## tetragonal AsBiGa₂ [I4̄2d], 3 GPa
PET-OMAD-S (machine-learned potential) results
volume: 25.4 Å3/atom

## WC [P213]
BEEF-vdW results
formation energy per atom: 0.74 eV/atom
experiment: WC (P-6m2): formation enthalpy = -38.07 kJ/mol (298 K)

## tetragonal Mn₅CoZn₄ intermetallic [P4/mmm]
r2SCAN results
magnetization M: 2.00 Bohr magnetons per atom

## rhombohedral hafnium zirconium tin oxide (HfZr₃SnO₁₀) [R3m]
HSE06 results
remark: doubtful: it includes the strain energy of another functional's geometry
formation energy per atom: -3.18 eV/atom

## monoclinic Ba₃Bi₂Li₂NaSb [Cm]
PBEsol results
orientationally averaged effective hole mass (harmonic average): 0.174 m₀
total-energy difference E − E(ordered Amm2): 3.538 meV per atom

## orthorhombic Mn₅Ga intermetallic [Cmmm], biaxially strained by +1% in the (001) plane, cell otherwise fixed
PBEsol results
D(E) averaged from about 0.2 eV below to about 0.2 eV above EF: 0.988 states/eV per atom
spin polarisation near the Fermi level: 37.15 %
highest spin moment of any atom: 2.724 μ_B
strain energy per atom: 3.414 meV per atom
⟨σ∥⟩ (tension positive): 4.809 GPa

## rhombohedral Pd₃Cu₂ intermetallic [R3̄m]
MACE-MPA-0 (machine-learned potential) results
volume: 14.2 Å3/atom

## rhombohedral calcium lanthanum titanium oxide (CaLa₂TiO₆) [R3̄], cell parameters taken from CaLa₂ZrO₆
DD-r2SCANH results
theoretical VBM–CBM gap: 5.31 eV